Calculated properties

interstitial H near the interface of monoclinic HfO2(001) on amorphous SiO2, 2.3 Å into the monoclinic HfO2 from interface 2, bonded to 1 O at charge +1, bonded to 2 Hf at charge -1, Fermi level at the VBM of monoclinic HfO2, against H2 molecules; r2SCAN (remark: one site in one model; not checked against measurements); ΔEf, charge state 0 2.58 eV
W(CH) on W(110); optB88-vdW//rev-vdW-DF2 (remark: the same calculation in rev-vdW-DF2 missed its lab check); formation energy (reference species: W(s), CH4(g), H2(g)) 1.55 eV
CF3 adsorbed on Cu(111); rev-vdW-DF2 (remark: this method missed its lab check); formation energy referenced to gas-phase HF, CH4 and H2 2.78 eV
Ru(CH2C(CH)CH2)(cymene) adsorbed on Ru(0001), cymene: p-cymene; r2SCAN+rVV10//rev-vdW-DF2 (remark: the same calculation in rev-vdW-DF2 missed its lab check); formation energy (reference species: Ru(s), CH4(g), H2(g)) 11.52 eV
intact N2 molecule in the interstitial space of amorphous In–Ga–Zn oxide (In/Ga/Zn = 1/2/1), at a site beside a void where it rests at charge 0 as an N2 molecule, with N bonded to no metal, and N bonded to no metal, Fermi level at the conduction band minimum, against N2 gas; r2SCAN (remark: a learned potential made the glass; not checked against measurements; without dispersion; one site in one model; includes a lasting rearrangement of the glass); ΔEf (charge 0) 1.10 eV
interstitial molecular N2 in amorphous indium gallium oxide (In:Ga = 1:5), at a site beside a void where it rests at charge 0 as an N2 molecule, with N bonded to no metal, and N bonded to no metal, Fermi level at the conduction band minimum, against N2 gas; HSE06 (remark: a learned potential made the glass; not checked against measurements; without dispersion; one site in one model); ΔEf (charge 0) 1.41 eV
CH3C(O)2CHC(CH3)O on Mo(321); optB88-vdW//rev-vdW-DF2 (remark: the same calculation in rev-vdW-DF2 missed its lab check; some starts fell apart, so it may be short-lived); formation energy referenced to gas-phase CH4, H2O and H2 1.11 eV
Ta(CH3)Cl2(ads) on TaSi2(10-12) with Si termination; rev-vdW-DF2 (remark: this method missed its lab check; the surface itself rearranges); energy of formation from Ta(s), CH4(g), HCl(g) and H2(g) -2.54 eV